ScAl3 in No. 221, L1_2 phase, under uniaxial tensile stress along [221] | DFT-r2SCAN (remark: not checked against measurements) | engineering tensile strain at peak stress 17.5 %